We ran MACE-MPA-0 (machine-learned potential) on MoAl4 (space group R-3m) and found that its elastic constant C44 is 37.57 GPa, its Poisson's ratio (Hill average) is 0.375, its longitudinal speed of sound in a polycrystal is 5.691 km/s, its transverse speed of sound in a polycrystal is 2.548 km/s and its elastic Debye temperature is 339.5 K.

When Pd5Ni (space group P4/mmm) is calculated with MACE-MPA-0 (machine-learned potential), the elastic constant C44 is 84.34 GPa, the Poisson's ratio (Hill average) is 0.339, the longitudinal speed of sound in a polycrystal is 4.516 km/s, the transverse speed of sound in a polycrystal is 2.228 km/s and the elastic Debye temperature is 303.6 K.

When In2Al3As3P2 (space group R3m) is calculated with PET-OMat-S (machine-learned potential), the elastic constant C44 is 31.60 GPa, the Poisson's ratio (Hill average) is 0.265, the Vickers hardness (empirical estimate) is 5.391 GPa, the longitudinal speed of sound in a polycrystal is 5.263 km/s, the transverse speed of sound in a polycrystal is 2.978 km/s and the elastic Debye temperature is 338.9 K.

When BaNbBiO6 (space group P312) is calculated with PET-MAD-S 1.6+D3(BJ) (machine-learned potential), the elastic constant C44 is 30.14 GPa, the Poisson's ratio (Hill average) is 0.335, the longitudinal speed of sound in a polycrystal is 4.589 km/s, the transverse speed of sound in a polycrystal is 2.288 km/s and the elastic Debye temperature is 300.6 K.

We ran PET-OMat-S (machine-learned potential) on Ti3N (space group P6_322) and found that its elastic constant C44 is 82.50 GPa, its Poisson's ratio (Hill average) is 0.292, its longitudinal speed of sound in a polycrystal is 7.292 km/s, its transverse speed of sound in a polycrystal is 3.950 km/s and its elastic Debye temperature is 546.7 K.

When Hf2CuSn (space group P4/mmm) is calculated with SevenNet-l3i5 (machine-learned potential), the elastic constant C44 is 62.39 GPa, the Poisson's ratio (Hill average) is 0.352, the longitudinal speed of sound in a polycrystal is 3.723 km/s, the transverse speed of sound in a polycrystal is 1.779 km/s and the elastic Debye temperature is 221.8 K.

We ran MACE-MPA-0 (machine-learned potential) on Mg6PdIn2 (space group P-62m) and found that its elastic constant C44 is 18.72 GPa, its Poisson's ratio (Hill average) is 0.296, its longitudinal speed of sound in a polycrystal is 3.985 km/s, its transverse speed of sound in a polycrystal is 2.146 km/s and its elastic Debye temperature is 256.0 K.

When Hf5In (space group P-62m) is calculated with PET-OMat-S (machine-learned potential), the elastic constant C44 is 46.74 GPa, the Poisson's ratio (Hill average) is 0.293, the longitudinal speed of sound in a polycrystal is 3.720 km/s, the transverse speed of sound in a polycrystal is 2.014 km/s and the elastic Debye temperature is 238.1 K.